When an ordered monolayer of the alkyne C8H6 (R-C≡CH → RCC* + ½ H2, R = phenyl) on pristine Mo(110) (molecular coverage 4.77 nm⁻², 2 per periodic cell) is calculated with rev-vdW-DF2, the mean count of surface attachment bonds is 6 per molecule and the average distance from the adsorbate's C to the surface Mo atoms it is bonded to is 2.23 angstrom.

When an ordered monolayer of the thiol C2H6S (R-SH → RS* + ½ H2, R = ethyl) on pristine Cu(100) (molecular coverage 5.26 nm⁻², 2 per periodic cell) is calculated with rev-vdW-DF2 (remark: without the metal adatoms that real thiolates bind), the mean count of surface attachment bonds is 4 per molecule and the average distance from the adsorbate's S to the surface Cu atoms it is bonded to is 2.34 angstrom.

We ran rev-vdW-DF2 on an ordered monolayer of the carboxylic acid C13H10O2 (R-COOH → RCOO* + H*, R = biphenyl-4-yl, H* on a surface anion) on adsorbate-free monoclinic WO3(001) surface (molecular coverage 1.84 nm⁻², 1 per periodic cell) (remark: protons moved, so the layer isn't quite the equation's product) and found that its mean count of surface attachment bonds is 1 per molecule and its length of the bond between the molecule's oxygen atom and the surface tungsten atom is 2.25 angstrom.

When an ordered monolayer of the amine C6H7N (R-NH2 → RNH2*, R = phenyl) on bare Ru(0001) (4.54 molecules per nm², 2 per cell) is calculated with rev-vdW-DF2 (remark: not every molecule is bonded to the surface), the mean count of surface attachment bonds is 0.5 per molecule and the length of the bond between the molecule's nitrogen atom and the surface ruthenium atom is 2.22 angstrom.

We ran rev-vdW-DF2 on an ordered monolayer of the thiol C12H10S (R-SH → RS* + H*, R = biphenyl-4-yl, H* on a surface anion) on pristine (0001) face of the α polymorph of Al2O3 (molecular coverage 3.41 nm⁻², 2 per periodic cell) and found that its mean count of surface attachment bonds is 1 per molecule and its average distance from the adsorbate's S to the surface Al atoms it is bonded to is 2.23 angstrom.

When an ordered monolayer of the phosphonic acid C6H7O3P (R-PO(OH)2 → RPO3* + H2, R = phenyl) on bare TiN(100) (3.2 molecules per nm², 2 per cell) is calculated with rev-vdW-DF2, the mean count of surface attachment bonds is 3 per molecule and the average distance from the adsorbate's O to the surface Ti atoms it is bonded to is 2.01 angstrom.

When an ordered monolayer of the thiol C2H6S (R-SH → RS* + ½ H2, R = ethyl) on pristine W(110) (molecular coverage 4.72 nm⁻², 1 per periodic cell) is calculated with rev-vdW-DF2, the mean count of surface attachment bonds is 3 per molecule and the average distance from the adsorbate's S to the surface W atoms it is bonded to is 2.49 angstrom.

When an ordered monolayer of the thiol C6H6S (R-SH → RS* + H*, R = phenyl, H* on a surface anion) on clean anatase TiO2(101) surface (molecular coverage 2.58 nm⁻², 1 per periodic cell) is calculated with rev-vdW-DF2 (remark: protons moved, so the layer isn't quite the equation's product), the mean count of surface attachment bonds is 1 per molecule and the length of the bond between the molecule's sulfur atom and the surface titanium atom is 2.79 angstrom.